Calculated properties

PBE0-D3(BJ) on r2SCAN+rVV10 geometries predicts that the reaction Mg-O + H2O → Mg-OH + H-O of one molecule with one Mg-O bond in amorphous CaMgSi2O6 (at one 2.02 Å bond picked for a low transition state and for a low product, with the attacked Mg bonded to 5 O, and the leaving O to 1 Si, 1 Mg and 1 Ca at angles of 88° and 118° to the bond) (remark: barely checked against measurements; a learned potential made the glass; other bonds change too; probably about 0.2 eV too low, to judge by coupled cluster on molecules; the search is unsure in glasses with a metal; includes the molecule's move from another atom, where it may react more easily; the attacked bond doesn't fully break) has an Ea (from the molecule's lowest state next to the bond) of 0.35 eV.
optB88-vdW//r2SCAN+rVV10 gives the reaction SnCl4 → SnCl3* + Cl* (opening one of the surface's Si-O bonds) on dried amorphous SiO2, with strained, exposed Si and 1.4 free OH per nm² (1.45 nm² cell) (remark: r2SCAN+rVV10 missed its lab check on barriers; an unconfirmed saddle; one patch of a glass that a learned potential made; the slab has a lower form) an activation barrier relative to the adsorbed state of 0.66 eV and a transition-state energy referenced to the reactants at infinite separation of -0.28 eV.
HSE06-D3(BJ)//r2SCAN+rVV10 with a ωB97M-V cluster correction predicts that the etch step (*Si)2(*SiH)SiF + HF(g) + H2O(g) → (*Si)2SiF2 + *SiH2 + H2O(g) (HF breaking the Si-Si dimer bond, with H2O as the proton's relay; biaxially strained by -2%) on H/Si(100)-(2×1) with H-Si-Si-H dimers (1.14 nm² cell) (remark: r2SCAN+rVV10 missed its lab check on barriers) has an Ea (from the adsorbed state) of 1.14 eV, a ΔE‡ measured from the separated reactants of 0.42 eV and a reverse barrier height measured from the adsorbed product state of 2.15 eV.
HSE06-D3(BJ)//r2SCAN+rVV10 predicts that the reaction MoCl5 → MoCl4* + Cl* (dissociative adsorption) on bare α-Al2O3(0001) (1.37 nm² cell) (remark: r2SCAN+rVV10 missed its lab check on barriers; a lower path may exist; the saddle covers only part of the step) has an activation barrier from the start of the path of 0.30 eV and an apparent barrier referenced to separated reactants of -2.95 eV.
HSE06-D3(BJ)//r2SCAN+rVV10 predicts that the reaction Ge-H* + Ge2H6 → Ge-GeH2(GeH3)* + H2 on Si0.5Ge0.5(100)-2×1 surface with one hydrogen atom bonded to each end of every dimer (1.22 nm² cell) (remark: r2SCAN+rVV10 missed its lab check on barriers; a lower path may exist; one random arrangement of the alloy) has an activation barrier relative to the adsorbed state of 1.94 eV and a transition-state energy referenced to the reactants at infinite separation of 1.38 eV.
r2SCAN+rVV10 gives the reaction N-H* + SiH3(NiPr2) → N-SiH2(NiPr2)* + H2 (first ligand exchange) on β-phase Si3N4(0001) at coverages of 6.0 NH2 nm⁻² and 6.0 NH nm⁻² (1.50 nm² cell) (remark: this method missed its lab check on barriers; a higher saddle may lie on the way) an activation energy Ea measured from the adsorbed state of 1.45 eV, an E(TS) − E(separated reactants) of 0.89 eV, an Ea,rev (from adsorbed products) of 1.92 eV and an overall ΔE‡ including the desorption step (greatest rise from any state to any that follows it) of 1.45 eV.
RPBE//r2SCAN+rVV10 predicts that the reaction NH2* + H* → NH3(g) (recombinative desorption) at two neighbouring top atoms (Ga-NH2 and Ga-H) on otherwise hydrogen-terminated GaN(0001) surface with one substitutional scandium atom on the nearest same-sublattice top-layer site not bonded to the reaction site (H on three top atoms in four, 1.05 nm² cell) (remark: r2SCAN+rVV10 missed its lab check on barriers; the surface rearranged as it relaxed) has an activation energy of 2.06 eV, an activation energy of the reverse reaction starting from the adsorbed products of 0.34 eV and an Ea,overall incl. desorption (largest energy increase from any state to a later one) of 2.11 eV.
HSE06-D3(BJ)//r2SCAN+rVV10 predicts that the reaction MoF6 → MoF5* + F* on amorphous TiO2 surface with an OH density of 4.1 nm⁻² (1.46 nm² cell) (remark: r2SCAN+rVV10 missed its lab check on barriers; a lower path may exist; one patch of a glass that a learned potential made) has an activation barrier relative to the adsorbed state of 0.43 eV and a transition-state energy referenced to the reactants at infinite separation of -0.44 eV.